{"formula": "wurtzite GaN", "sg": "P63mc", "case": "Os on Ga's site, charge +2, spin 1/2, about Cs symmetry, nucleus: Ga with 4 N at 1.91 to 2.05 Å, 3.21 Å from the atom with the most spin, mean of 2 alike", "xc": "r2SCAN on HSE06 geometries", "remark": "the isotropic part lacks core polarization; in a test radical the isotropic part was over 25% off the all-electron value", "⁶⁹Ga isotropic hyperfine coupling [MHz]": 53.5, "⁶⁹Ga anisotropic hyperfine parameter b (A∥ = a + 2b) [MHz]": 6.73}
{"formula": "monoclinic Ga2O3", "case": "nearest-neighbor Hf_{Ga}–Li_{Ga} pair, charge +1, spin 1, on the Ga site with 4 O at a mean 1.84 Å and the Ga site with 6 O at a mean 2.00 Å, about C1 symmetry, nucleus: Ga with 6 O at 1.92 to 2.09 Å, 2.02 Å from the atom with the most spin", "xc": "DD-PBE0 on HSE06 geometries", "remark": "the isotropic part lacks core polarization", "⁶⁹Ga isotropic hyperfine coupling [MHz]": -31.6, "⁶⁹Ga anisotropic hyperfine parameter b (A∥ = a + 2b) [MHz]": -0.31}